HSE06 predicts that PbZrO₃ (lead zirconium oxide) [R3̄] (remark: doubtful: it relaxed to a cell whose proportions differ from the given one's by over 8%) has a theoretical band gap of 4.04 eV.
B3PW91 gives Ga8Te5Se3 [Pm] (Pm order with 53% unlike pairs) a theoretical band gap of 1.57 eV.
PBEsol gives Pd₅SnPb [P4/mmm] (+1% uniaxial strain along [001], other dimensions held) a theoretical band gap of 0.00 eV.
HSE06 gives Cs2LiNF6 [Fm-3m] (at 9 GPa) a theoretical band gap of 4.14 eV.
LDA gives Ni₂CoCuIn₂ [P3m1] a theoretical band gap of 0.00 eV.
HSE06 predicts that Hf3NbCN3 [Amm2] (-1% biaxial strain in the (001) plane) has a theoretical band gap of 0.00 eV.
HSE06 predicts that Sr4Ga6O12S [I-43m] (+2.25% biaxial strain in the (001) plane) has a theoretical band gap of 3.65 eV.
PBEsol+D3 gives C₅H₅BrClN [Pca2₁] (at 0.5 GPa) a theoretical band gap of 2.58 eV.
rVV10 predicts that O (oxygen) [P4₂/mnm] (remark: doubtful: two programs disagree under rVV10) has a theoretical band gap of 0.82 eV.
r2SCAN gives Ga₂GeO [I4̄2d] a theoretical band gap of 0.00 eV.
B3LYP gives PbMgAsO₄F [C2/c] (on the lattice of CaMgAsO4F) a theoretical band gap of 5.11 eV.
r2SCAN gives ordered Sn₀.₂Ge₀.₈Se [C2/m] (-1% uniaxial strain along [100]) a theoretical band gap of 0.00 eV.
TM gives SrHgAs [P6̄m2] a theoretical band gap of 0.00 eV.
PBEsol+DMFT predicts that MnCu₄In₃ [P3m1] has a theoretical band gap of 0.00 eV.
HSE06 predicts that YAuSnS₃ [Cmcm] (+1.5% biaxial strain in the (001) plane) has a theoretical band gap of 1.51 eV.
revM06 gives ordered Zr₀.₇₅Ti₀.₂₅O₂ [I4̄2m] (-0.8% biaxial strain in the (001) plane) a theoretical band gap of 7.46 eV.
MS1 gives Ni₅Al₆ [Immm] a theoretical band gap of 0.00 eV.
rVV10 predicts that C₄H₅N₃O₂ [P1] (-1% uniaxial strain along [010]) has a theoretical band gap of 2.01 eV.
r2SCAN predicts that Mg₃Pt₂Cd₂ [R3̄m] (on the lattice of Mg3Pt2In2) has a theoretical band gap of 0.00 eV.
r2SCAN predicts that VPt₂Al₄ [R3̄m] (+3% uniaxial strain along [1-100], other dimensions held) (remark: not the ground state) has a theoretical band gap of 0.00 eV.
WC gives Cs2NiF4 [I4/mmm] a theoretical band gap of 1.37 eV.
v2-sregTM gives Hf2CAs [P63/mmc] (+1% biaxial strain in the (0001) plane) a theoretical band gap of 0.00 eV.
PBEsol+DMFT predicts that MnAu₅ [Amm2] (remark: not the ground state) has a theoretical band gap of 0.00 eV.
PBEsol predicts that ordered ZnSe₀.₅S₀.₅ [Pmc2₁] has a theoretical band gap of 1.62 eV.